Simulation summary

PBEsol run on gallium phosphide, (110) surface slab, t ≈ 10 Å, outermost P atoms replaced with As finished: calculated bandgap = 0.72 eV
r2SCAN run on Hf1 Pd2 [I4/mmm], Pd-site Au (AuPd), 1 in every 18 substituted finished: ΔE_sub = -0.06 eV
EAM (force field) run on FeCoNi [I4mm] (remark: without LO-TO splitting) finished: highest-frequency Γ mode without LO–TO splitting = 263 cm^-1
PBEsol run on PtBi2 [P31m], In substituting for Bi (site 2 of 3), 1 in 18 finished: ΔE_sub = 0.05 eV